DFT results

Task: estimate the r2SCAN result for a (100)-oriented NiLa5Te2 surface (space group Pbam) (8.1 Å thick layer).
Answer: average nearest-neighbor distance ⟨dNN⟩ 2.963 Å, extent of the slab's atomic coordinates along the surface normal 7.131 Å and minimum nearest-neighbour distance 2.669 Å

Task: estimate the PBEsol result for the (11-20) surface of PtNi2Cu3 (space group P3m1) (6.5 Å film).
Answer: average nearest-neighbor distance ⟨dNN⟩ 2.414 Å, extent of the slab's atomic coordinates along the surface normal 5.374 Å and minimum nearest-neighbour distance 2.304 Å